| formula | space group | system | method | remark | result |
|---|---|---|---|---|---|
| orthorhombic Cu2GeSe3 | Imm2 | (010) surface, 5.9 Å film | PBEsol | - | near-Fermi-level density of states (DOS, window half-width ≈ 0.2 eV) 0.258 states/eV per atom |
| MoPt2 | - | (001) film, about 12 Å thick, with Pd for the outermost Pt | r2SCAN+rVV10 | - | near-Fermi-level density of states (DOS, window half-width ≈ 0.2 eV) 0.888 states/eV per atom |
| AlB₂ | P6/mmm | - | PBE | - | near-Fermi-level density of states (DOS, window half-width ≈ 0.2 eV) 0.125 states/eV per atom |
| CoCu | R-3m | (11-20) surface, 8.6 Å film | LDA | - | near-Fermi-level density of states (DOS, window half-width ≈ 0.2 eV) 1.091 states/eV per atom; spin polarization around the Fermi energy -66.46 %; maximum spin magnetic moment on a single atom 1.719 Bohr magnetons |
| NiCu2 | - | (010) film, about 11 Å thick, with Ag for the outermost Cu | PBEsol | - | near-Fermi-level density of states (DOS, window half-width ≈ 0.2 eV) 0.740 states/eV per atom; spin polarization around the Fermi energy -20.80 % |
| gamma-TiAl | P4/mmm | (110) surface, 10.0 Å film | PBE | - | near-Fermi-level density of states (DOS, window half-width ≈ 0.2 eV) 0.915 states/eV per atom |
| HfTa₃(0 1 0) | Cmmm | 4.7 Å film | PBEsol | - | near-Fermi-level density of states (DOS, window half-width ≈ 0.2 eV) 1.772 states/eV per atom |
| bcc Fe | Im-3m | (110) surface, 7.9 Å film | PBE | - | near-Fermi-level density of states (DOS, window half-width ≈ 0.2 eV) 1.223 states/eV per atom; spin polarization around the Fermi energy 23.47 %; maximum spin magnetic moment on a single atom 2.426 Bohr magnetons |
| MgAl | - | (112̄0)-oriented film, about 9 Å thick ({110} on the underlying cubic axes), with Zn for the outermost Mg | PBE | doubtful | near-Fermi-level density of states (DOS, window half-width ≈ 0.2 eV) 0.399 states/eV per atom |
| Fe₄Ni(1 1 0) | I4/m | 9.0 Å film | PBE | - | near-Fermi-level density of states (DOS, window half-width ≈ 0.2 eV) 1.131 states/eV per atom; spin polarization around the Fermi energy -66.93 %; maximum spin magnetic moment on a single atom 2.926 Bohr magnetons |
| PbGeCTe | P3m1 | - | rev-vdW-DF2 | - | near-Fermi-level density of states (DOS, window half-width ≈ 0.2 eV) 0.241 states/eV per atom; avg. Fermi velocity vF 12.14 10⁵ m/s |
| B2 GaCo | Pm3̄m | - | MS2 | - | near-Fermi-level density of states (DOS, window half-width ≈ 0.2 eV) 0.509 states/eV per atom; avg. Fermi velocity vF 2.291 10⁵ m/s |
| HfPtS2Te2 | Pm | - | PBE+D3(BJ) | - | near-Fermi-level density of states (DOS, window half-width ≈ 0.2 eV) 0.192 states/eV per atom |
| BeTiB(112̄0) | P6̄m2 | 6.6 Å film | PBEsol | - | near-Fermi-level density of states (DOS, window half-width ≈ 0.2 eV) 0.770 states/eV per atom |
| ε-Cu3Sn | Pmmn | - | r2SCAN+rVV10 | - | near-Fermi-level density of states (DOS, window half-width ≈ 0.2 eV) 0.257 states/eV per atom |
| ThCr2Si2-type BaRh2As2 | I4/mmm | (101) surface, 3.8 Å film | rev-vdW-DF2 | - | near-Fermi-level density of states (DOS, window half-width ≈ 0.2 eV) 1.207 states/eV per atom |